Computed values

We ran r²SCAN+rVV10 on CaAgBi intermetallic (P63mc, hexagonal) and found that its ΔE_f is -0.65 eV per atom. When sodium aluminum arsenide (Na3AlAs2) (Ibam, orthorhombic) is calculated with r²SCAN, the shear modulus μ is 15 GPa and the E-modulus is 38 GPa. When titanium tantalum carbide (TiTa2C2) (C2/c, monoclinic) is calculated with r²SCAN, the shear modulus μ is 105 GPa and the E-modulus is 275 GPa. We ran r²SCAN+U on magnesium nickel oxide (MgNi4O8) (R3m, rhombohedral) and found that its D_calc is 4.85 g/cm^3 and its decomposition energy ΔE_d (compound minus competing phases) is 112 meV per atom.